DFT results

K$_2$TeCl$_2$F$_4$ in I4/mmm by r2SCAN+rVV10 -> shear modulus 5 GPa, Young's modulus 13 GPa
Ti2AuN MAX phase by PBEsol -> net magnetic moment 0.00 μB per atom
Na$_2$LiSn in R$\bar{3}$m by r2SCAN -> volume 25.5 Å³ per atom
MoCoB in P$\bar{6}$2m by r2SCAN -> net magnetic moment 0.00 μB per atom
Rb$_2$LiYH$_6$ in Fm$\bar{3}$m by PBE -> volume 17.0 Å³ per atom
Tl2CdSnTe4 in I-42m by HSE06 -> theoretical least direct gap 1.12 eV, density 7.03 g/cm³
SrCaY2O5 in Cmcm by r2SCAN -> density 4.82 g/cm³, energy above competing phases 25 meV/atom, cohesive energy 6.44 eV/atom
RbGeI3 in P212121 by r2SCAN+rVV10 -> shear modulus 8 GPa, Young's modulus 20 GPa
LiSr$_2$AlS$_4$ in P2$_1$ by PBE -> theoretical least direct gap 2.99 eV
YCoNi$_2$ in R$\bar{3}$m, double counting: fixed, kelvin: 600 by PBEsol+DMFT at 600 K with a fixed double counting, paramagnetic -> paramagnet's gap by DMFT 0.0 eV, mass enhancement by DMFT 2.0, electronic heat capacity coefficient γ by DMFT, per formula unit 39.6 mJ/(mol K²), paramagnet's largest lasting local moment along one axis by DMFT 0.8 μB, largest instantaneous local moment along one axis by DMFT 1.56 μB
LiNi$_2$F$_6$ in Cmmm by r2SCAN+U -> density 4.25 g/cm³, energy above competing phases 14 meV/atom, states at Fermi level 0.15 per eV per atom
CdZnV$_2$O$_6$ in P$\bar{1}$ by r2SCAN -> largest atomic moment 0.71 μB, magnetisation 0.18 T, lead of parallel spins over the best other order 1 meV per magnetic atom